Computed values

non-SCC DFTB+LJ (tight binding) gives C₂₂H₁₄N₂ (P2₁/c, monoclinic) (P = 1 GPa) a theoretical lowest direct bandgap of 2.528 eV.
HSE06 gives PdCs₂S₂ (Cmc2₁, orthorhombic) (-2.4% (100) biaxial strain) a theoretical lowest direct bandgap of 2.509 eV, a strain-induced change in total energy of 7.877 meV per atom and a mean in-plane stress (negative in compression) of -1.740 GPa.
HSE06 predicts that CdZrO₃ (cadmium zirconate) (Pnma, orthorhombic) (P = 20 GPa) has a theoretical lowest direct bandgap of 4.780 eV.
HSE06 predicts that Ba2Pd3O5 (Cmmm) (at 15 GPa) (remark: doubtful) has a theoretical lowest direct bandgap of 1.118 eV.
LDA gives NbTaO₅ (Pm, monoclinic) (+0.8% (001) biaxial strain) a theoretical lowest direct bandgap of 2.093 eV.
GW (G0W0@PBE) predicts that C₂N₂S (Pbca, orthorhombic) (+3% (100) biaxial strain) has a theoretical lowest direct bandgap of 6.960 eV.
B1WC predicts that C7H6FN3O4S2 (P1) (+2.4% biaxial strain in the (001) plane) has a theoretical lowest direct bandgap of 4.753 eV.
revM06 predicts that Mg2Hg3S5 (I-4m2) has a theoretical lowest direct bandgap of 3.127 eV and a median energy of optical transitions of 8.340 eV.
rev-vdW-DF2 predicts that PtSnTiS₆ (R3, rhombohedral) has a theoretical lowest direct bandgap of 0.839 eV.
HSE06 gives Ge₂Sn₂TeSSe₂ (Cm, monoclinic) (P = 1 GPa) a theoretical lowest direct bandgap of 0.830 eV.
HSE06 predicts that CoCaF₅ (C2/m, monoclinic) has a theoretical lowest direct bandgap of 4.481 eV and a largest local magnetic moment (spin contribution) of 3.303 μB.
HSE06+D3(BJ) gives Sn3Se3S2Te (Cm) a theoretical lowest direct bandgap of 1.454 eV.